crystal & symmetry & case & theory & remark & result \\
\hline
HgBeSe$_{2}$ & I$\bar{4}$2d & free holes & HSE06+SOC & - & thermoelectric power (TEP) at 600 K with doping of 1e+18 per cubic centimetre 604 uV/K; thermoelectric power (TEP) at 600 K with doping of 1e+19 per cubic centimetre 407 uV/K; thermoelectric power (TEP) at 600 K with doping of 1e+20 per cubic centimetre 223 uV/K; thermoelectric power (TEP) at 600 K with doping of 1e+21 per cubic centimetre 91 uV/K \\
Li$_{4}$NCl & R$\bar{3}$m & free holes & r2SCAN+SOC & - & largest ratio of power factor to scattering time at 300 K 17 ×10¹⁰ W/(m K² s); largest ratio of power factor to scattering time at 600 K 33 ×10¹⁰ W/(m K² s); largest ratio of power factor to scattering time at 900 K 47 ×10¹⁰ W/(m K² s) \\
niobium trisulfide-HP & P2$_{1}$/m & at 300 K & r2SCAN+rVV10 & metallic, and in good metals electrons carry most of the heat; the lattice part leaves out scattering by electrons, so may be too high & κ$_{ph}$ 7.8 W/mK; isotopically pure lattice thermal conductivity 7.9 W/mK; lattice thermal conductivity κ$_{L}$ for 100 nm grains 4.8 W/mK; lattice contribution to the thermal diffusivity 4.1 mm²/s; volumetric heat capacity at constant volume 1.91 MJ/(m³ K); anharmonic phonon line width in % of frequency (heat-capacity-weighted average) 0.84 \\
AlSiTe & R$\bar{3}$m & conduction electrons & HSE06+SOC & - & thermoelectric power (TEP) at 900 K with doping of 1e+18 per cubic centimetre -731 uV/K; thermoelectric power (TEP) at 900 K with doping of 1e+19 per cubic centimetre -533 uV/K; thermoelectric power (TEP) at 900 K with doping of 1e+20 per cubic centimetre -337 uV/K; thermoelectric power (TEP) at 900 K with doping of 1e+21 per cubic centimetre -155 uV/K \\